Calculated properties

| formula | case | theory | remark | +1/0 CTL referenced to the 4H-SiC VBM [eV] |
|---|---|---|---|---|
| Cl-decorated regular C-C bond near the interface of SiO2 on polar 4H-SiC faces, model 4 | in the 4H-SiC, 1.1 Å away from interface 1 with SiO2, Si face (0001) | TASK | one site in one model; a metastable level in HSE06; the passivant doesn't stay bonded at the defect; the defect moves or rebonds away from this site; the same calculation in HSE06 missed its lab check | 1.10 |